Simulation summary

Task: estimate the r2SCAN+U result for CoCuAg$_2$F$_6$ (P2$_1$/c, #14).
Answer: magnetisation 0.19 T